Computed values

Within r²SCAN, Ca2Cu2ZrS5 in C2/m, monoclinic is found to have a nearest neighbours (Cu–S) of 2.29 Å, a nearest neighbours (Zr–S) of 2.58 Å and a nearest neighbours (Ca–S) of 2.82 Å.
Within r2SCAN+U, Mg2FeO4 in Fd-3m is found to have a nearest neighbours (Fe–O) of 1.85 Å and a nearest neighbours (Mg–O) of 2.06 Å.
Sc3RuGa2Al3 in P-62m was studied in r²SCAN, where its nearest neighbours (Ga–Al) equals 2.60 Å, its nearest neighbours (Ru–Al) equals 2.60 Å and its nearest neighbours (Sc–Ru) equals 2.78 Å.
Within r2SCAN+rVV10, Tl3BiSc2Se6 in C2/m, monoclinic is found to have a nearest neighbours (Sc–Se) of 2.73 Å, a nearest neighbours (Bi–Se) of 2.90 Å and a nearest neighbours (Tl–Se) of 3.17 Å.
Ba2MgPd4Sb3 in P-4m2, tetragonal was studied in r²SCAN, where its nearest neighbours (Mg–Pd) equals 2.71 Å, its nearest neighbours (Pd–Sb) equals 2.71 Å and its nearest neighbours (Ba–Pd) equals 3.53 Å.
Within r²SCAN, Sr2Ag6Sn in P-3m1, trigonal is found to have a nearest neighbours (Ag–Ag) of 2.80 Å, a nearest neighbours (Ag–Sn) of 2.90 Å and a nearest neighbours (Sr–Ag) of 3.28 Å.
Within r2SCAN+rVV10, C14H17N3O4S in P-1, triclinic is found to have a nearest neighbours (C–S) of 1.70 Å.
CaCeCuS4 in P21/m was studied in r²SCAN, where its nearest neighbours (Cu–S) equals 2.24 Å, its nearest neighbours (Ce–S) equals 2.71 Å and its nearest neighbours (Ca–S) equals 2.79 Å.
Within r²SCAN, Yb4Cu2Sn5 in Pmmn, orthorhombic is found to have a nearest neighbours (Cu–Sn) of 2.65 Å, a nearest neighbours (Yb–Cu) of 3.08 Å and a nearest neighbours (Yb–Sn) of 3.18 Å.
Ba11InAs9 in Iba2, orthorhombic was studied in r2SCAN+rVV10, where its nearest neighbours (As–As) equals 2.49 Å, its nearest neighbours (In–As) equals 2.77 Å and its nearest neighbours (Ba–As) equals 3.13 Å.
Within r²SCAN, AgPd(IO3)3 in P-1, triclinic is found to have a nearest neighbours (I–O) of 1.78 Å, a nearest neighbours (Pd–O) of 1.99 Å and a nearest neighbours (Ag–O) of 2.33 Å.
Y3Rh4Ge13 in Pm-3n, cubic was studied in r²SCAN, where its nearest neighbours (Rh–Ge) equals 2.48 Å, its nearest neighbours (Ge–Ge) equals 2.62 Å and its nearest neighbours (Y–Ge) equals 3.12 Å.
Within r2SCAN+rVV10, Rb3NaMg2Br8 in P-3m1, trigonal is found to have a nearest neighbours (Mg–Br) of 2.42 Å, a nearest neighbours (Na–Br) of 2.84 Å and a nearest neighbours (Rb–Br) of 3.25 Å.
La2(CN2)NI in Cmmm, orthorhombic was studied in r²SCAN, where its nearest neighbours (C–N) equals 1.23 Å, its nearest neighbours (La–N) equals 2.36 Å and its nearest neighbours (La–I) equals 3.32 Å.
Within r²SCAN, ZrCu8In3 in R3m, rhombohedral is found to have a nearest neighbours (Cu–Cu) of 2.49 Å, a nearest neighbours (Cu–In) of 2.92 Å and a nearest neighbours (Zr–Cu) of 2.92 Å.
Within r2SCAN+U, Rb2U(PO4)2 in P-3, trigonal is found to have a nearest neighbours (P–O) of 1.51 Å, a nearest neighbours (U–O) of 2.26 Å and a nearest neighbours (Rb–O) of 2.79 Å.
Within r²SCAN, Cu3In2Cr4Se12 in C2/m, monoclinic is found to have a nearest neighbours (Cu–Se) of 2.38 Å, a nearest neighbours (Cr–Se) of 2.53 Å and a nearest neighbours (In–Se) of 2.70 Å.
Within r2SCAN+rVV10, Ba2PaScAs4 in P2/m, monoclinic is found to have a nearest neighbours (Pa–As) of 2.83 Å, a nearest neighbours (Sc–As) of 2.83 Å and a nearest neighbours (Ba–As) of 3.29 Å.
K3PbMg2Cl9 in P-3m1, trigonal was studied in r2SCAN+rVV10, where its nearest neighbours (Mg–Cl) equals 2.44 Å, its nearest neighbours (Pb–Cl) equals 2.81 Å and its nearest neighbours (K–Cl) equals 3.32 Å.
Within r²SCAN, CaSc2S4 in Cmcm is found to have a nearest neighbours (Sc–S) of 2.51 Å and a nearest neighbours (Ca–S) of 2.75 Å.
Within r2SCAN+U+rVV10, MgCo2Mn4O12 in C2, monoclinic is found to have a nearest neighbours (Mn–O) of 1.86 Å, a nearest neighbours (Co–O) of 1.89 Å and a nearest neighbours (Mg–O) of 2.11 Å.
Li2UPu3S6 in C2/m, monoclinic was studied in r²SCAN, where its nearest neighbours (Li–S) equals 2.63 Å, its nearest neighbours (Pu–S) equals 2.80 Å and its nearest neighbours (U–S) equals 2.80 Å.
Within r²SCAN, Y4InAlO in Cmcm, orthorhombic is found to have a nearest neighbours (Y–O) of 2.30 Å, a nearest neighbours (Y–Al) of 3.13 Å and a nearest neighbours (Y–In) of 3.16 Å.
CoPt9Zn2 in P4/mmm, tetragonal was studied in r²SCAN, where its nearest neighbours (Co–Pt) equals 2.73 Å, its nearest neighbours (Pt–Pt) equals 2.73 Å and its nearest neighbours (Pt–Zn) equals 2.74 Å.
RbLi7Si2O8 in C2/m, monoclinic was studied in r²SCAN, where its nearest neighbours (Si–O) equals 1.64 Å, its nearest neighbours (Li–O) equals 1.88 Å and its nearest neighbours (Rb–O) equals 2.94 Å.
La2Ni3ZnGe4 in P-4m2, tetragonal was studied in r²SCAN, where its nearest neighbours (Ni–Ge) equals 2.40 Å, its nearest neighbours (Zn–Ge) equals 2.51 Å and its nearest neighbours (La–Ge) equals 3.19 Å.
Y2PtAuAl4 in Amm2, orthorhombic was studied in r²SCAN, where its nearest neighbours (Pt–Al) equals 2.58 Å, its nearest neighbours (Au–Al) equals 2.62 Å, its nearest neighbours (Y–Pt) equals 2.91 Å and its nearest neighbours (Y–Au) equals 2.93 Å.
Within r²SCAN, HfRhSn in P-62c, hexagonal is found to have a nearest neighbours (Rh–Sn) of 2.68 Å and a nearest neighbours (Hf–Rh) of 2.81 Å.
Cs2AgBaCl5 in Cmc21 was studied in r2SCAN+rVV10, where its nearest neighbours (Ag–Cl) equals 2.51 Å, its nearest neighbours (Ba–Cl) equals 2.99 Å and its nearest neighbours (Cs–Cl) equals 3.39 Å.
Within r2SCAN+rVV10, Bi2Ta3Se6 in P6_3/mcm, hexagonal is found to have a nearest neighbours (Ta–Se) of 2.58 Å and a nearest neighbours (Bi–Se) of 2.92 Å.
SrAg2BS4 in I-42m, tetragonal was studied in r²SCAN, where its nearest neighbours (B–S) equals 1.93 Å, its nearest neighbours (Ag–S) equals 2.53 Å and its nearest neighbours (Sr–S) equals 3.08 Å.
Within r²SCAN, Y5Pd6 in Cmmm, orthorhombic is found to have a nearest neighbours (Pd–Pd) of 2.58 Å and a nearest neighbours (Y–Pd) of 2.87 Å.